First-principles data

reaction Ru(cymene)(chd)* + O* → Ru(chd)* + cyclo[C(CH(CH3)2)CHCHC(CH3)(O)CHCH]* on Ru(10-15), chd: 1,3-cyclohexadiene, cymene: p-cymene / RPBE//rev-vdW-DF2 (remark: this method puts whole depositions too far uphill) / ΔE$_{rxn}$ (species adsorbed separately): 0.71 eV
shorted MIM structure with ruthenium-terminated RuAl(001) plates and a (001)-oriented P4mm BaTiO$_3$ insulator, thickness 17 cation planes, terminated by BaO, RuAl in the CsCl structure strained to match the ferroelectric, abrupt junctions, single-domain state / TASK on r2SCAN+rVV10 geometries (remark: the same calculation in r2SCAN+rVV10 missed its lab check; the electrode is strained by up to 5.9%; carriers spilled into the film in r2SCAN+rVV10, so barriers and fields reflect a pinned band edge, not the interface; includes any change in the interface's bonding) / change in electron Schottky barrier height on polarization reversal (P away from minus toward the electrode): 0.23 eV
anatase TiO$_2$ supercell of 16 formula units with 4 Ti replaced by Al and 2 O vacancies, lowest-energy configuration found, relaxed to zero stress, space group P$\bar{1}$, parent anatase axes with a ≤ b, single domain at 0 K and constant strain / GGA-PBEsol (remark: the same calculation in r2SCAN+rVV10 missed its lab check; a lower form of the anatase cell exists) / smallest principal static dielectric constant ε$_s$,min: 16.5 / intermediate principal static relative permittivity: 18.9 / largest eigenvalue of the static dielectric tensor: 26.2
zinc-blende GaAs (space group F-43m), Si on As's site next to interstitial H, charge 0, nearly C3v symmetry, local vibrational mode: the 3rd highest of 6, mainly a stretch of Ga-Si / HSE06 at r2SCAN's lattice / harmonic vibrational frequency (64-site supercell, single k-point): 415 cm^-1